Calculated properties

CCSD(T)//ωB97X-D3(BJ) run on gaseous ZnS, name: zinc monosulfide (remark: not checked against measurements) finished: IP_vert = 8.73 eV, first adiabatic ionization energy = 8.67 eV, electron affinity at the fixed neutral geometry = 2.23 eV, negative-ion vertical detachment energy = 2.31 eV
B2GP-PLYP-D3(BJ)//ωB97X-D3(BJ) run on gaseous TeO2Br2, name: dibromodioxotellurium (remark: not checked against measurements) finished: IP_vert = 11.47 eV, first adiabatic ionization energy = 10.79 eV, electron affinity at the fixed neutral geometry = 2.46 eV, adiabatic electron affinity = 3.74 eV, negative-ion vertical detachment energy = 4.45 eV
PBE0-D3(BJ)//ωB97X-D3(BJ) run on gaseous PClBr2, name: dibromochlorophosphine finished: IP_vert = 9.85 eV
ωB97M-V//ωB97X-D3(BJ) run on gaseous Ta(NEt)F3, name: (ethylimido)trifluorotantalum (remark: not checked against measurements) finished: IP_vert = 9.90 eV, first adiabatic ionization energy = 9.27 eV, adiabatic electron affinity = 0.64 eV, negative-ion vertical detachment energy = 2.04 eV
r2SCAN-D4//ωB97X-D3(BJ) run on gaseous MnCl(CO)5, name: pentacarbonylchloromanganese (remark: not checked against measurements; the double hybrid and the other functionals disagree) finished: IP_vert = 8.87 eV, electron affinity at the fixed neutral geometry = 0.82 eV
ωB97M-V//ωB97X-D3(BJ) run on gaseous Hf(SH), name: (sulfanyl)hafnium (remark: not checked against measurements; spin-contaminated; the neutral has a lower form) finished: IP_vert = 6.78 eV, first adiabatic ionization energy = 6.68 eV
CCSD(T)//ωB97X-D3(BJ) run on gaseous MnO(OH), name: hydroxooxomanganese (remark: not checked against measurements) finished: IP_vert = 9.96 eV, first adiabatic ionization energy = 9.36 eV, electron affinity at the fixed neutral geometry = 1.98 eV, adiabatic electron affinity = 2.10 eV, negative-ion vertical detachment energy = 2.28 eV
PBE0-D3(BJ)//ωB97X-D3(BJ) run on gaseous Hf(tBu)(OMe)3, name: (tert-butyl)trimethoxohafnium (remark: not checked against measurements) finished: IP_vert = 7.65 eV, first adiabatic ionization energy = 6.83 eV
ωB97M-V//ωB97X-D3(BJ) run on gaseous Ga(EtCp), name: (ethylcyclopentadienyl)gallium (remark: not checked against measurements) finished: IP_vert = 8.38 eV, first adiabatic ionization energy = 7.80 eV
r2SCAN-D4//ωB97X-D3(BJ) run on gaseous AlF3(OMe2), name: (dimethyl ether)trifluoroaluminium (remark: not checked against measurements) finished: IP_vert = 11.59 eV, IE_ad (cation made up of loosely associated fragments) = 10.67 eV
PBE0-D3(BJ)//ωB97X-D3(BJ) run on gaseous SiH3(NEt2), name: (diethylamino)silane (remark: not checked against measurements) finished: IP_vert = 8.12 eV, first adiabatic ionization energy = 7.69 eV
r2SCAN-D4//ωB97X-D3(BJ) run on gaseous [AlI3]2, name: aluminium triiodide dimer (remark: this method's mean absolute error is over its lab check's limit) finished: IP_vert = 8.44 eV
B2GP-PLYP-D3(BJ)//ωB97X-D3(BJ) run on gaseous GeCl2I2, name: dichlorodiiodogermane finished: IP_vert = 9.74 eV
B2GP-PLYP-D3(BJ)//ωB97X-D3(BJ) run on gaseous BCl(NMe2)2, name: chlorobis(dimethylamino)borane finished: IP_vert = 8.13 eV
ωB97M-V//ωB97X-D3(BJ) run on gaseous Si2H6, name: disilane finished: IP_vert = 10.63 eV, first adiabatic ionization energy = 9.58 eV
CCSD(T)//ωB97X-D3(BJ) run on gaseous NbOBr2, name: dibromooxoniobium (remark: not checked against measurements) finished: IP_vert = 8.80 eV, first adiabatic ionization energy = 8.48 eV, electron affinity at the fixed neutral geometry = 1.93 eV, adiabatic electron affinity = 2.24 eV, negative-ion vertical detachment energy = 2.43 eV
PBE0-D3(BJ)//ωB97X-D3(BJ) run on gaseous Ga(OAc), name: (acetato)gallium (remark: not checked against measurements) finished: IP_vert = 9.08 eV, first adiabatic ionization energy = 8.84 eV
CCSD(T)//ωB97X-D3(BJ) run on gaseous Hf(NH2)4, name: tetraamidohafnium (remark: not checked against measurements) finished: IP_vert = 9.06 eV, first adiabatic ionization energy = 8.33 eV
B2GP-PLYP-D3(BJ)//ωB97X-D3(BJ) run on gaseous RhI(CO)2, name: dicarbonyliodorhodium (remark: not checked against measurements) finished: IP_vert = 8.89 eV, first adiabatic ionization energy = 9.04 eV, adiabatic electron affinity = 2.55 eV
ωB97M-V//ωB97X-D3(BJ) run on gaseous OsF3, name: osmium trifluoride (remark: not checked against measurements) finished: IP_vert = 10.52 eV, first adiabatic ionization energy = 9.74 eV, electron affinity at the fixed neutral geometry = 2.22 eV, adiabatic electron affinity = 2.62 eV
r2SCAN-D4//ωB97X-D3(BJ) run on gaseous MoO2(NEt2), name: (diethylamido)dioxomolybdenum (remark: not checked against measurements) finished: IP_vert = 8.01 eV, first adiabatic ionization energy = 7.66 eV, electron affinity at the fixed neutral geometry = 1.13 eV, adiabatic electron affinity = 1.35 eV, negative-ion vertical detachment energy = 1.34 eV
PBE0-D3(BJ)//ωB97X-D3(BJ) run on gaseous SnOF, name: fluorooxotin (remark: not checked against measurements) finished: IP_vert = 10.49 eV, electron affinity at the fixed neutral geometry = 2.56 eV, adiabatic electron affinity = 2.89 eV, negative-ion vertical detachment energy = 3.14 eV
CCSD(T)//ωB97X-D3(BJ) run on gaseous GaCl(NH2)2, name: diamidochlorogallium finished: IP_vert = 9.73 eV
B2GP-PLYP-D3(BJ)//ωB97X-D3(BJ) run on gaseous Ir(OH), name: hydroxoiridium (remark: not checked against measurements; not a one-electron transition, so may not be a spectrum's first strong band) finished: IP_vert = 8.77 eV